First-principles data

We ran r²SCAN on IrCa₂ (I4/mcm, no. 140) and found that its interband ε2 at 3 eV is 10 and its interband ε2 at 5 eV is 4.6. We ran r²SCAN on Pt₅Ca₂Si₃ (Ibam, no. 72) and found that its interband ε2 at 0.5 eV is 94, its interband ε2 at 0.75 eV is 57, its interband ε2 at 1 eV is 34, its interband ε2 at 1.25 eV is 30, its interband ε2 at 1.5 eV is 21 and its interband ε2 at 2 eV is 16. When ScCoGa5 (P4/mmm) is calculated with r²SCAN, the interband ε2 at 3 eV is 22 and the interband ε2 at 5 eV is 9.3. We ran r²SCAN on CrCaGe₃ (P6₃/mmc, no. 194) and found that its interband ε2 at 3 eV is 25 and its interband ε2 at 5 eV is 8.8. We ran r²SCAN on SrAgSn (Pnma) and found that its interband ε2 at 0.5 eV is 31, its interband ε2 at 0.75 eV is 22, its interband ε2 at 1 eV is 17, its interband ε2 at 1.25 eV is 11, its interband ε2 at 1.5 eV is 11 and its interband ε2 at 2 eV is 16. We ran r²SCAN on Ti5NbRh4 (P4/mmm) and found that its interband ε2 at 0.5 eV is 91, its interband ε2 at 0.75 eV is 55, its interband ε2 at 1 eV is 44, its interband ε2 at 1.25 eV is 33, its interband ε2 at 1.5 eV is 24 and its interband ε2 at 2 eV is 17. We ran r²SCAN on In₂Cu₂Mg (Pmmn, no. 59) and found that its interband ε2 at 3 eV is 14 and its interband ε2 at 5 eV is 3.9. When Fe₂NbSc (Fm3̄m, no. 225) is calculated with r²SCAN, the interband ε2 at 0.5 eV is 64, the interband ε2 at 0.75 eV is 49, the interband ε2 at 1 eV is 42, the interband ε2 at 1.25 eV is 37, the interband ε2 at 1.5 eV is 34 and the interband ε2 at 2 eV is 26. When Sn₃Au₄Sr₂Sb (P4̄m2, no. 115) is calculated with r²SCAN, the interband ε2 at 0.5 eV is 89, the interband ε2 at 0.75 eV is 51, the interband ε2 at 1 eV is 31, the interband ε2 at 1.25 eV is 19, the interband ε2 at 1.5 eV is 15 and the interband ε2 at 2 eV is 13. When SnSc₂O₂ (I4/mmm, no. 139) is calculated with r²SCAN, the interband ε2 at 0.5 eV is 3.3, the interband ε2 at 0.75 eV is 1.3, the interband ε2 at 1 eV is 0.71, the interband ε2 at 1.25 eV is 0.46, the interband ε2 at 1.5 eV is 0.57 and the interband ε2 at 2 eV is 4.8. When Y₈Ge₃SbTe₄ (R3̄m, no. 166) is calculated with r2SCAN+rVV10, the interband ε2 at 3 eV is 8.1 and the interband ε2 at 5 eV is 11. We ran r²SCAN on Pd2Pt2Sn (C2/m) and found that its interband ε2 at 0.5 eV is 59, its interband ε2 at 0.75 eV is 39, its interband ε2 at 1 eV is 32, its interband ε2 at 1.25 eV is 27, its interband ε2 at 1.5 eV is 25 and its interband ε2 at 2 eV is 20.